Simulation summary

DFT (LDA) gives Pd3Au (I4/mmm) (remark: doubtful: it includes the strain energy of another functional's geometry) an energy per atom referenced to the Pm3̄m structure of 0.15 meV atom⁻¹.